Compound & Symmetry & System & Theory & Result \\
\hline
monoclinic hafnium oxide & P2_1/c & (V_{O} + In_{Hf}) complex, on the O site with 3 Hf neighbours at a mean 2.08 Å, net spin 1 μB at charge +2 and 0 μB at charge +1 & DD-r2SCAN & mass-weighted displacement ΔQ between the charge states (+2/+1) 3.33 amu^½ Å; largest displacement of an atom between the charge states (+2/+1) 0.24 Å \\
gallium nitride & - & (V_{N} + V_{Ga}) complex, net spin 1 μB at charge +1 and 0 μB at charge 0 & HSE06 hybrid DFT & mass-weighted displacement ΔQ between the charge states (+1/0) 1.75 amu^½ Å; largest displacement of an atom between the charge states (+1/0) 0.11 Å \\